Simulation summary

Within r2SCAN meta-GGA, Ti<sub>2</sub>CrGe<sub>2</sub> (titanium chromium germanide) [P4/mbm] is found to have a bare Drude plasma energy of 2.81 eV, a lowest bare plasma energy over all polarisations of 2.49 eV, a first (lowest) plasmon energy of 18.60 eV, a solar-weighted absorptance of an optically thick sample of 48 %, a luminous transmittance of a 10 nm thick film of 20 % and a width of the photon-energy range with hyperbolic dispersion of 0.00 eV.
Ni<sub>8</sub>AlB<sub>2</sub> (nickel aluminum boride) [C2/m] was studied in r2SCAN meta-GGA, where its bare Drude plasma energy equals 3.43 eV, its lowest bare plasma energy over all polarisations equals 3.17 eV, its first (lowest) plasmon energy equals 15.62 eV, its plasmonic figure of merit −ε′/ε″ at 633 nm equals 0.44, its solar-weighted absorptance of an optically thick sample equals 36 % and its luminous transmittance of a 10 nm thick film equals 27 %.
Hf<sub>2</sub>SnP (hafnium tin phosphide) [R3m] was studied in r2SCAN meta-GGA, where its bare Drude plasma energy equals 4.52 eV, its lowest bare plasma energy over all polarisations equals 3.48 eV, its first (lowest) plasmon energy equals 18.22 eV, its solar-weighted absorptance of an optically thick sample equals 46 %, its luminous transmittance of a 10 nm thick film equals 25 % and its width of the photon-energy range with hyperbolic dispersion equals 0.00 eV.
CoNi<sub>2</sub>Sb<sub>6</sub> (cobalt nickel antimonide) [P-31m] was studied in r2SCAN meta-GGA, where its bare Drude plasma energy equals 3.28 eV, its lowest bare plasma energy over all polarisations equals 2.54 eV, its first (lowest) plasmon energy equals 16.78 eV, its solar-weighted absorptance of an optically thick sample equals 37 %, its luminous transmittance of a 10 nm thick film equals 9 % and its width of the photon-energy range with hyperbolic dispersion equals 0.10 eV.
ScSn2 [I41/amd] was studied in r2SCAN meta-GGA, where its bare Drude plasma energy equals 4.30 eV, its lowest bare plasma energy over all polarisations equals 2.91 eV, its first (lowest) plasmon energy equals 14.55 eV, its plasmonic figure of merit −ε′/ε″ at 633 nm equals 0.21, its solar-weighted absorptance of an optically thick sample equals 35 % and its luminous transmittance of a 10 nm thick film equals 21 %.
Within r2SCAN meta-GGA, tetragonal URh6In [P4/mmm, #123] is found to have a bare Drude plasma energy of 4.36 eV, a lowest bare plasma energy over all polarisations of 4.24 eV, a first (lowest) plasmon energy of 11.25 eV, a plasmonic figure of merit −ε′/ε″ at 633 nm of 0.05, a solar-weighted absorptance of an optically thick sample of 34 % and a luminous transmittance of a 10 nm thick film of 13 %.
Pt2NiGe [Fmmm] was studied in r2SCAN meta-GGA, where its bare Drude plasma energy equals 1.81 eV, its lowest bare plasma energy over all polarisations equals 1.73 eV, its first (lowest) plasmon energy equals 16.84 eV, its solar-weighted absorptance of an optically thick sample equals 40 %, its luminous transmittance of a 10 nm thick film equals 15 % and its width of the photon-energy range with hyperbolic dispersion equals 0.00 eV.
Within r2SCAN meta-GGA, V<sub>6</sub>W<sub>5</sub>Al intermetallic [Immm] is found to have a bare Drude plasma energy of 4.23 eV, a lowest bare plasma energy over all polarisations of 3.92 eV, a first (lowest) plasmon energy of 23.07 eV, a plasmonic figure of merit −ε′/ε″ at 633 nm of 0.13, a solar-weighted absorptance of an optically thick sample of 36 % and a luminous transmittance of a 10 nm thick film of 19 %.
Within r2SCAN meta-GGA, BaPd<sub>4</sub>F<sub>12</sub> (barium palladium fluoride) [Im-3m] is found to have a bare Drude plasma energy of 2.25 eV, a first (lowest) plasmon energy of 2.82 eV, an optical transparency window width ΔE above the plasmon of 2.66 eV, a solar-weighted absorptance of an optically thick sample of 59 %, a luminous transmittance of a 10 nm thick film of 58 % and an average interband contribution to Im(ε) in the 800–2500 nm range of 6.7.
YGa2 [Imma] was studied in r2SCAN meta-GGA, where its bare Drude plasma energy equals 4.12 eV, its lowest bare plasma energy over all polarisations equals 3.76 eV, its first (lowest) plasmon energy equals 14.35 eV, its solar-weighted absorptance of an optically thick sample equals 44 %, its luminous transmittance of a 10 nm thick film equals 20 % and its width of the photon-energy range with hyperbolic dispersion equals 0.00 eV.
Within r2SCAN meta-GGA, ScNi<sub>2</sub>Sn<sub>3</sub> intermetallic [I4/mmm] is found to have a bare Drude plasma energy of 4.21 eV, a lowest bare plasma energy over all polarisations of 3.08 eV, a first (lowest) plasmon energy of 14.42 eV, a plasmonic figure of merit −ε′/ε″ at 633 nm of 0.11, a solar-weighted absorptance of an optically thick sample of 42 % and a luminous transmittance of a 10 nm thick film of 25 %.
Sc<sub>2</sub>Pt<sub>3</sub>Al intermetallic [R-3m] was studied in r2SCAN meta-GGA, where its bare Drude plasma energy equals 4.52 eV, its lowest bare plasma energy over all polarisations equals 3.31 eV, its first (lowest) plasmon energy equals 16.84 eV, its solar-weighted absorptance of an optically thick sample equals 41 %, its luminous transmittance of a 10 nm thick film equals 25 % and its width of the photon-energy range with hyperbolic dispersion equals 0.00 eV.